First-principles data

- Ru(10-11) [P6_3/mmc]/B4C(010) [Cm] stack: r²SCAN+rVV10 with HSE06 band edges (remark: this method failed a lab check: a barrier's change between two metals on one substrate) n-SBH 2.32 eV, p-SBH 1.46 eV
- film of Ni3Sn4(20-1) [C2/m] on MoTe2(001) [P2_1/m]: r²SCAN+rVV10 ideal work of separation 0.754 J/m2, closest atomic contact across the interface 2.54 Å, junction contact potential -0.311 eV
- Co(0001) [P6_3/mmc]/PbF2(111) [Fm-3m] stack: r²SCAN+rVV10 with HSE06 band edges (remark: this method failed a lab check: a barrier's change between two metals on one substrate) n-SBH 2.04 eV, p-SBH 3.38 eV
- film of LaNi2(110) [Fd-3m] on AlSb(110) [F-43m]: r²SCAN+rVV10 (remark: this method failed a lab check: work of separation) ideal work of separation 2.15 J/m2
- Zn8TeSe2S5 (P-42m, tetragonal): r²SCAN bulk modulus K 70 GPa
- Pnma TiSi(001) on P21/c HfO2(10-1): r²SCAN+rVV10 (remark: this method failed a lab check: work of separation) ideal work of separation 1.38 J/m2
- Ni3Ge/Si(001): r²SCAN with HSE06 band edges n-SBH 0.469 eV, p-SBH 0.650 eV
- film of Na(111) [Im-3m] on AlN(0001)A [P6_3mc], fit 3: r²SCAN+rVV10 (remark: this method failed a lab check: work of separation) ideal work of separation 1.35 J/m2
- P42/mnm RuO2(110) on P6/mmm NbB2(10-11): r²SCAN+rVV10 ideal work of separation 2.41 J/m2, closest atomic contact across the interface 1.45 Å, junction contact potential 1.07 eV
- Ti3CN (P3m1, trigonal): r²SCAN+rVV10 (remark: the magnetic order is undecided) largest atomic magnetic moment 0.29 μB, μ_0M_s 0.00 T, absolute value of the spin polarization at EF 0.00 %, E(lowest non-FM order) − E(FM) -3 meV per magnetic atom
- film of TaTe4(100) [P4/mcc] on NaCl(110) [Fm-3m]: r²SCAN+rVV10 (remark: this method failed a lab check: work of separation) ideal work of separation 0.215 J/m2
- Fm-3m SrF2(110) on I-4 ZnGa2Te4(100): r²SCAN+rVV10 with HSE06 band edges barrier height for holes going from the film to the substrate -3.10 eV, barrier height for electrons going from the substrate to the film 4.43 eV
- film of In(110) [I4/mmm] on CaGeN2(110) [I-42d]: r²SCAN+rVV10 closest atomic contact across the interface 2.16 Å, interfacial dipole 0.496 eV
- 3R-copper aluminum oxide: r²SCAN+U crystallographic density Dx 5.12 g/cc, decomposition energy ΔEd (compound minus competing phases) -43 meV per atom [observed: density = 5.104 g/cm³ (rhombohedral, X-ray)]
- I4/mmm TiAl3(001) on Fm-3m CaF2(111), fit 2: r²SCAN+rVV10 closest atomic contact across the interface 2.02 Å, interfacial dipole 1.84 eV
- film of NbN(10-11) [P-6m2] on MgTe(10-10) [P6_3mc]: r²SCAN+rVV10 (remark: this method failed a lab check: work of separation) ideal work of separation 1.59 J/m2